First-principles data

Formula  Space group  Method  Density of states N(E) averaged over approximately E$_F$ ± 0.2 eV [states/eV per atom]
NaUO4  R-3m  HSE12s  0.159
BaAl2SnO6  P4/mmm  SCAN  0.140